DFT results

an O vacancy near the interface of HfO2/SiO2 on Si(001), 1.3 Å into the amorphous SiO2 from interface 4, the lower (001) face of Si against SiO2, at a site bonded to 2 Si | HSE06 (remark: one site in one model; one charge is only metastable; this method missed its lab check) | (+1/0) charge transition level above the Si VBM -1.00 eV | CTL (+1/0) depth below the Si CBM 2.13 eV | Fermi level above the amorphous HfO₂ VBM at which charge states +1 and 0 have equal formation energy 2.22 eV | separation between the amorphous HfO₂ conduction-band edge and the +1/0 trap level, EC − Et 3.34 eV | Fermi level above the amorphous SiO₂ VBM at which charge states +1 and 0 have equal formation energy 2.79 eV | separation between the amorphous SiO₂ conduction-band edge and the +1/0 trap level, EC − Et 4.68 eV
N on Si's site near the interface of SiO2 on Si(001), 2.8 Å into the Si from interface 1 | r2SCAN (remark: one site in one model; one charge is only metastable; includes a wider rearrangement of the stack; the same calculation in HSE06 missed its lab check) | (+1/0) charge transition level above the Si VBM -0.10 eV
V_N near the Si₃N₄/Si(001) interface, 3-coordinated site (all Si) in amorphous Si₃N₄, 1.6 Å away from interface 2 | HSE06 (remark: one site in one model; one charge is only metastable; the glass itself may hold the carrier; this method missed its lab check) | (+1/0) charge transition level above the Si VBM 2.11 eV | CTL (+1/0) depth below the Si CBM -0.98 eV | Fermi level above the amorphous Si₃N₄ VBM at which charge states +1 and 0 have equal formation energy 3.57 eV | separation between the amorphous Si₃N₄ conduction-band edge and the +1/0 trap level, EC − Et 0.87 eV | (+1/-1) charge transition level above the Si VBM 1.97 eV | CTL (+1/-1) depth below the Si CBM -0.84 eV
interstitial H near the interface of Si4O5N2 on Si(001), 0.5 Å into the amorphous Si4O5N2 from interface 1, bonded to 1 Si at charge +1, bonded to 1 Si at charge -1 | TASK (remark: one site in one model; includes a wider rearrangement of the stack; not converged with the cell's size; the same calculation in HSE06 missed its lab check) | (+1/-1) charge transition level above the Si VBM 0.15 eV
an O vacancy near the interface of Hf0.5Zr0.5O2/SiO2 on Si(001), 3.7 Å into the amorphous Hf0.5Zr0.5O2 from interface 3, the second interface of SiO2 with Hf0.5Zr0.5O2, at a site bonded to 2 Hf + 1 Zr | HISS (remark: one site in one model; a metastable level in HSE06; not converged with the cell's size; the same calculation in HSE06 missed its lab check) | (+1/0) charge transition level above the Si VBM 0.67 eV
an O vacancy near the interface of HfO2 on Si(001), 5.2 Å into the amorphous HfO2 from interface 2, the lower (001) face of Si against HfO2, at a site bonded to 3 Hf | HSE06 (remark: one site in one model; one charge is only metastable; the glass itself may hold the carrier; this method missed its lab check) | (+1/0) charge transition level above the Si VBM 1.14 eV | CTL (+1/0) depth below the Si CBM -0.01 eV | Fermi level above the amorphous HfO₂ VBM at which charge states +1 and 0 have equal formation energy 3.83 eV | separation between the amorphous HfO₂ conduction-band edge and the +1/0 trap level, EC − Et 1.73 eV